## tetragonal CdSnBi2(110) surface [No. 122]
r²SCAN+rVV10 results
work function φ: 4.31 eV

## tetragonal Ba2Y2Sc6Zn2In2O3(001) surface [No. 139]
r2SCAN results
work function φ: 1.78 eV

## monoclinic Hf4Ti2C2N3(131) surface [No. 12]
PBEsol results
work function φ: 3.17 eV

## tetragonal Mg2MnN2(110) surface [No. 139]
r²SCAN+rVV10 results
work function φ: 4.25 eV

## LiTa2B6 [P6/mmm], (10-11) surface
r2SCAN results
work function φ: 4.39 eV

## orthorhombic MnAuB(010) surface [No. 63]
r2SCAN results
work function φ: 4.74 eV

## rhombohedral Ti3Pt2C2(0001) surface [No. 166]
r2SCAN results
work function φ: 4.28 eV

## monoclinic NiPtGeSi(102) surface [No. 11], no spin
r2SCAN results
work function φ: 4.71 eV

## Mn2Fe3GeSi2 [Cmcm], (010) surface
r2SCAN results
work function φ: 4.72 eV

## hexagonal HfTaN2(10-10) surface [No. 194]
r2SCAN results
work function φ: 3.49 eV

## BaCoGaGe2 [I4mm], (100) surface
r2SCAN results
work function φ: 3.42 eV

## ZrSi2-type titanium digermanide(111) surface
PBEsol results
work function φ: 4.47 eV

## monoclinic ReIrSi2(100) surface [No. 4]
r2SCAN results
work function φ: 4.99 eV

## tetragonal Pd2Pt5Bi(100) surface [No. 139]
r²SCAN+rVV10 results
work function φ: 4.73 eV

## cubic UCo15Ga16(100) surface [No. 225]
r2SCAN results
work function φ: 4.39 eV

## tetragonal Ho2InGe2(210) surface [No. 127]
r2SCAN results
work function φ: 3.97 eV

## L21 HfMnRh2(331) surface
r2SCAN results
work function φ: 4.12 eV

## tetragonal CaNiGa3(100) surface [No. 107], no spin
r2SCAN results
work function φ: 4.03 eV

## tetragonal RhSn4(112) surface [No. 142]
r2SCAN results
work function φ: 4.22 eV

## orthorhombic Cu7Ag(013) surface [No. 47]
r2SCAN results
work function φ: 4.65 eV

## tetragonal Pa3Ge(110) surface [No. 121]
r2SCAN results
work function φ: 3.17 eV

## orthorhombic dimolybdenum phosphide (Mo2P) [No. 62], (111) face
r2SCAN results
work function φ: 3.81 eV

## ScNiAl [Imma], (121) surface, no spin
r2SCAN results
work function φ: 3.86 eV

## tetragonal Fe2B [I4/mcm], (101) surface
r2SCAN results
work function φ: 4.13 eV
observed: Fe2B (I4/mcm): work function 3.3 eV